barium cobalt copper oxide (Ba₂CoCuO₆) in P3̄m1, No. 164 was studied in AM05 (remark: doubtful: it includes the strain energy of another functional's geometry), where its heat of formation equals -1.67 eV per atom.
Within DFT (PBE), CuGaGe2O6 in R3 is found to have a density of states within about 0.4 eV of the Fermi energy of 0.112 states/eV per atom.
Within revPBE, Sr2HfZrO6 in I4/m is found to have a harmonic average of the effective mass of holes over crystal directions of 2.310 mₑ and a highest Γ-point phonon frequency of the simulation cell of 771.3 cm^-1.
Within PBE+D3(BJ), a sheet of Sb2Te3 in R-3m (3 layers) is found to have an electron affinity of 4.29 eV.
Within PET-MAD-S 1.6 (machine-learned potential), the (001) surface plane of bismuth antimonide (BiSb) in P2/c, No. 13 (thickness t = 9.6 Å) is found to have an E_surf of 0.38 J/m².
The (0001) surface plane of tin oxide (SnO₂) in P3₁21, No. 152 (thickness t = 12.8 Å) was studied in DFT (PBE), where its computed bandgap equals 1.47 eV. Experiment gives SnO2 (P42/mnm) a band gap of 3.5 eV (n-type electrode).
Within DFT (PBE), In₄SbAs₂P in P4̄2m, No. 111 (remark: doubtful) is found to have a Hill shear modulus of 22.00 GPa, a Young's modulus (Voigt–Reuss–Hill average) of 57.28 GPa, a Hill-averaged Poisson ratio of 0.302, a calculated Vickers hardness (empirical relation) of 3.321 GPa, a polycrystalline longitudinal elastic wave velocity v_l of 3.848 km s⁻¹ and a v_t (polycrystal) of 2.049 km s⁻¹.
Within WC, intermetallic Ta₂NbIr in Fm3̄m, No. 225 is found to have a density of states within about 0.2 eV of the Fermi energy of 0.456 states/eV per atom and a mean Fermi speed of 3.521 10⁵ m/s.
Within DFT (PBE), a neutral vacancy on the Cd sublattice (V_{Cd}) in zinc-blende CdTe (32-atom supercell, Te-rich conditions) (remark: doubtful) is found to have a formation energy E_f of 1.52 eV.
Within LDA (VWN), AsPI6 in R3 is found to have a harmonic average of the effective mass of holes over crystal directions of 0.973 mₑ.
Within WC, a neutral vacancy on the Si sublattice (V_{Si}) in rutile-type SiO₂ (24-site supercell) (remark: doubtful: the moment doesn't fit the electron count, so bands are partly filled on this k-mesh) is found to have a net spin magnetisation per cell of 3.219 Bohr magnetons and a maximum spin magnetic moment on a single atom of 0.451 Bohr magnetons.
Within r2SCAN meta-GGA, the (101̄0) surface plane of titanium vanadium carbide (TiVC₂) in R3̄m, No. 166 (thickness t = 3.5 Å) is found to have a density of states within about 0.2 eV of the Fermi energy of 0.378 states/eV per atom.